First-principles data

PtIn6 [P4/mmm], neutral In vacancy (site 1 of 3), 28-atom cell
functional: HSE03
DOS within ~0.4 eV of EF: 0.423 states/eV per atom

Cu3SbTe4 [I-42m]
functional: r²SCAN
DOS within ~0.4 eV of EF: 0.353 states/eV per atom

In2Au3Sb [#63], (010) facet, 7.4 Å thick film
functional: GGA-PBEsol
work function Φ: 4.24 eV

V3NbTa4C8 [#25], neutral vacancy on the carbon sublattice (site 3 of 6), 32-atom supercell
functional: SOGGA
DOS within ~0.4 eV of EF: 0.433 states/eV per atom

La4PoTe3 [#221], neutral vacancy on the lanthanum sublattice (next to 6 Te), 32-atom supercell
functional: v2-sregTM
DOS within ~0.4 eV of EF: 0.656 states/eV per atom

Mn7LaO12 [#204], germanium incorporated on the manganese sublattice (4-fold site), 1 out of 14
functional: vdW-DF-C09
remark: doubtful: it includes the strain energy of another functional's geometry
ΔE_sub: 2.10 eV

SnCuPd4 [#12], (010) facet, 8.6 Å thick film
functional: HSE
calculated Eg: 0.00 eV

In3Y2LaTe6 [#12], chlorine incorporated on the tellurium sublattice (site 2 of 2), 1 out of 18
functional: TM
remark: doubtful: it includes the strain energy of another functional's geometry
ΔE_sub: -0.58 eV

MoCs2OF5 [#107]
functional: HSE
calculated Eg: 3.36 eV

Co3Nb3GeSi2 [#174]
functional: GGA-PBEsol
remark: doubtful: the average over energy may be far from the value at the Fermi level itself, and can even change the other way
DOS within ~0.4 eV of EF: 0.864 states/eV per atom
spin polarization near the Fermi level: -3.55 %

Cu7Ag2 [#148], gold incorporated on the copper sublattice (next to 6 Ag and 6 Cu), 1 out of 28
functional: r2SCAN+SOC
DOS within ~0.4 eV of EF: 0.285 states/eV per atom

europium dicarbide (EuC2) [#139], (100) facet, 9.5 Å thick film
functional: GGA-PBEsol
net magnetic moment μ: 2.25 Bohr magnetons per atom